Simulation summary

YFe3RhAs12 in P2/c by DFT (r2SCAN) => lattice thermal conductivity in its best direction at 300 K by the Boltzmann equation in r2SCAN 2.04 W/(m K)